Computed values

## bare W(110) slab, HfCl4 adsorbed on a full inhibitor layer of trichloro(propyl)silane (bound by Si(nPr)Cl3 → SiC3H7* + 3 Cl*; 1.3 per nm²), less one molecule per cell,, 1.48 nm² cell
transition-state theory on r2SCAN+rVV10 results
remark: not checked against measurements; with estimated vibrations
Arrhenius E_des for intact molecular desorption at 250 °C: 3.01 eV
log10 A (s⁻¹), molecular desorption, 250 °C: 18.3
decadic logarithm of the molecular desorption rate constant in s⁻¹ at 150 °C: -17.6
decadic logarithm of the molecular desorption rate constant in s⁻¹ at 250 °C: -10.7
decadic logarithm of the molecular desorption rate constant in s⁻¹ at 350 °C: -6.0

## amorphous Si3N4 with 4.3 NH2 and 4.3 NH per nm², MoF6 adsorbed on a full inhibitor layer of acetic acid (bound by AcOH + NH2* → C2H3O2* + NH3; 4.3 per nm²), less one molecule per cell,, 1.16 nm² cell
transition-state theory on HSE06-D3(BJ)//r2SCAN+rVV10 results
remark: not checked against measurements; one patch of a glass that a learned potential made; the slab has a lower form; with estimated vibrations
Arrhenius E_des for intact molecular desorption at 400 °C: 0.66 eV
decadic logarithm of the molecular desorption rate constant in s⁻¹ at 250 °C: 10.8
decadic logarithm of the molecular desorption rate constant in s⁻¹ at 400 °C: 12.2
decadic logarithm of the molecular desorption rate constant in s⁻¹ at 550 °C: 13.1